With DFT-PBEsol, we obtain for AgPd5Se [P4/mmm] an elastic constant C44 of 57.49 GPa, a Poisson's ratio (Hill average) of 0.365, a longitudinal speed of sound in a polycrystal of 4.594 km/s, a transverse speed of sound in a polycrystal of 2.120 km/s and an elastic Debye temperature of 283.8 K.